First-principles data

ZnRb6Br8 (R-3, #148) | r²SCAN+rVV10 | m_e* in the ab plane 0.65 mₑ | electron effective mass along [001] 0.53 mₑ
MoNaKS4 (P21/m, #11) | r²SCAN+rVV10 shifted to the HSE06 gap | long-wavelength index of refraction 2.40 | electronic part of the relative permittivity (ε_el) 5.75 | n(589 nm) 2.77 | double refraction at long wavelengths 0.052 | birefringence at 589 nm 0.156 | direct absorption edge (α = 1 μm⁻¹) 2.39 eV
TaOF3 (P42/mnm, #136) | r²SCAN+rVV10 | hull distance 72 meV per atom | cohesive energy 6.14 eV atom⁻¹ | density 6.40 g/cm^3 | formation enthalpy with spin-orbit coupling -3.368 eV atom⁻¹
AuCsPo (Pmma, #51) | r²SCAN+SOC | valence-band spin-splitting energy 0.00 meV | valence-band linear Rashba/Dresselhaus spin-splitting coefficient 0.00 eV Å | conduction band spin-splitting energy 0.00 meV | conduction-band spin-splitting coefficient α 0.00 eV Å
CrMoNbTa (F-43m, #216) | r²SCAN | number of electrons in occupied 5d states per Ta atom 3.9 | normalized first moment of the occupied Ta 5d projected density of states about E_F -2.10 eV | number of electrons in occupied 4d states per Nb atom 4.2 | normalized first moment of the occupied Nb 4d projected density of states about E_F -2.14 eV | number of electrons in occupied 4d states per Mo atom 5.4 | normalized first moment of the occupied Mo 4d projected density of states about E_F -2.08 eV
BaSr2Sb2 (P-3m1) | r²SCAN+rVV10 | magnitude of C_Q(Sr) 17.3 MHz | highest ν_NQR(Sr) 2.89 MHz | zz component of the Sb electric-field-gradient tensor in its principal axis system 1.95 ×10²¹ V/m² | asymmetry parameter of the electric field gradient at Sb 0.00 | magnitude of C_Q(Sb) 25.7 MHz | highest ν_NQR(Sb) 7.70 MHz
Ti6MnS12 (C2/m, #12) | r²SCAN | free-carrier plasma frequency 1.77 eV | Fermi-surface rms average of v_F 2.48 ×10⁵ m/s | ρ_0λ product 41.2 ×10⁻¹⁶ Ω m² | min. plasma freq. 0.85 eV | largest principal value of ω_p 2.10 eV | electrical resistivity times electron mean free path (ρ·λ) for transport along the best axis 29.4 ×10⁻¹⁶ Ω m²
Cs2KVF6 (R-3m) | r²SCAN+U | opposite-spin valence band edge below the VBM 3.51 eV | energy separation between the spin-up and spin-down conduction band minima 1.22 eV
SnAuCa2 (Fm-3m, #225) | r²SCAN | imaginary part of the dielectric constant due to interband transitions at 3 eV 5.9 | imaginary part of the dielectric constant due to interband transitions at 5 eV 3.3
PbIBr (Pnma) | r²SCAN+rVV10 | mean Bader atomic volume of lead 25.4 Å3 | mean Bader atomic volume of iodine 43.3 Å3 | mean Bader atomic volume of bromine 32.2 Å3
Cu3TeS3Br (R3m, #160) | r²SCAN | effective hole mass parallel to the ab plane 1.3 mₑ | effective mass of holes in the c direction 1.9 mₑ
NaNi(SO4)F·2H2O (P21/m, #11) | r²SCAN+U | mean net atomic charge of Na from Bader analysis 0.91 e | mean net atomic charge of Ni from Bader analysis 1.44 e | mean net atomic charge of H from Bader analysis 0.64 e | mean net atomic charge of S from Bader analysis 4.06 e | mean net atomic charge of O from Bader analysis -1.36 e | mean net atomic charge of F from Bader analysis -0.79 e
MgF2·2H2O (C2/m) | r²SCAN+rVV10 shifted to the HSE06 gap | index of refraction at 589 nm for light polarized 30° from the c-axis 1.39 | index of refraction for b-polarized light (589 nm) 1.44 | 589 nm refractive index along an indicatrix axis inclined at 42° to a 1.46
BiZnF6 (P-31c) | r²SCAN | zz component of the Bi electric-field-gradient tensor in its principal axis system -4.97 ×10²¹ V/m² | asymmetry parameter of the electric field gradient at Bi 0.00 | magnitude of C_Q(Bi) 50.7 MHz | highest ν_NQR(Bi) 8.45 MHz | zz component of the Zn electric-field-gradient tensor in its principal axis system -1.69 ×10²¹ V/m² | asymmetry parameter of the electric field gradient at Zn 0.00
NbNiPt2 (Pmmn) | r²SCAN | mean atomic volume 15 Å³ per atom
Al2Ti2Hf (P4/mbm, #127) | r²SCAN | computed band gap with SOC 0.00 eV
ZnPt2Co (Pmmm, #47) | r²SCAN+SOC | MAE per unit volume 3.10 MJ/m³ | magnetocrystalline energy 1.1 meV per magnetic atom | magnetocrystalline anisotropy field μ₀H_A 15 T | κ (magnetic hardness) 3.76 | upper limit of the energy product 55 kJ/m³ | spin magnetization μ₀M 0.52 T
Ga5AgRu4 (P4/mmm, #123) | r²SCAN | ΔH_f -0.3 eV atom⁻¹
V4SbSe8 (I-4m2, #119) | r²SCAN | number of electrons in occupied 3d states per V atom 3.7 | normalized first moment of the occupied V 3d projected density of states about E_F -1.80 eV | number of electrons in occupied 5s states per Sb atom 1.7 | normalized first moment of the occupied Sb 5s projected density of states about E_F -9.72 eV | number of electrons in occupied 5p states per Sb atom 2.6 | number of electrons in occupied 4p states per Se atom 4.5
Zn2CaGe2 (P4/nmm, #129) | r²SCAN | mean interband ε″ (800–2500 nm) 13
MoGa2MnO8 (Cmmm, #65) | r²SCAN+U | C44 99.0 GPa | C55 126 GPa | C66 37.8 GPa
Au2Rb6S (Pnnm, #58) | r²SCAN | free-carrier plasma frequency 0.68 eV | Fermi-surface rms average of v_F 2.01 ×10⁵ m/s | ρ_0λ product 254 ×10⁻¹⁶ Ω m² | min. plasma freq. 0.40 eV | largest principal value of ω_p 0.83 eV | electrical resistivity times electron mean free path (ρ·λ) for transport along the best axis 173 ×10⁻¹⁶ Ω m²
Sm2CoS2O14Te2 (P-1, #2) | r²SCAN+U | CBM effective mass 23.00 mₑ
Bi3AsS6 (P21/m, #11) | r²SCAN+rVV10 | number of electrons in occupied 3p states per S atom 4.6 | VBM-referenced center of mass of the occupied S 3p partial DOS -2.43 eV
Cu4CaSr3O8 (Pmmm, #47) | r²SCAN shifted to the HSE06 gap | long-wavelength index of refraction 2.50 | electronic part of the relative permittivity (ε_el) 6.24 | n(589 nm) 2.90 | double refraction at long wavelengths 0.805 | birefringence at 589 nm 1.280 | direct absorption edge (α = 1 μm⁻¹) 2.74 eV
AgAuS2 (C2/m) | HSE | computed band-gap energy 0.2 eV
Y3Au4Ge2 (C2/m) | r²SCAN | DOS at the Fermi level (SOC included) 0.28 per eV per atom
ordered In0.5Ga0.5S (I4/mcm, #140) | r²SCAN | number of electrons in occupied 3p states per S atom 4.6 | VBM-referenced center of mass of the occupied S 3p partial DOS -2.92 eV
MoYBa2O6 (I4/mmm, #139) | r²SCAN+U | zz component of the Ba electric-field-gradient tensor in its principal axis system -3.64 ×10²¹ V/m² | asymmetry parameter of the electric field gradient at Ba 0.01 | magnitude of C_Q(Ba) 20.8 MHz | highest ν_NQR(Ba) 10.4 MHz | zz component of the Y electric-field-gradient tensor in its principal axis system 2.99 ×10²¹ V/m² | asymmetry parameter of the electric field gradient at Y 0.04
Tl4Ac3ScS8 (R-3m) | r²SCAN+rVV10 | hull distance 85 meV per atom | cohesive energy 4.75 eV atom⁻¹ | density 6.47 g/cm^3 | formation enthalpy with spin-orbit coupling -1.603 eV atom⁻¹
IrRu2Sc3 (P-3m1, #164), 99Ru Mössbauer spectrum | r²SCAN | ⟨δ⟩ relative to Ru metal -0.16 mm/s
Au2Rh2Sr3Ge4 (Immm, #71) | r²SCAN | imaginary part of the dielectric constant due to interband transitions at 3 eV 8.8 | imaginary part of the dielectric constant due to interband transitions at 5 eV 8.0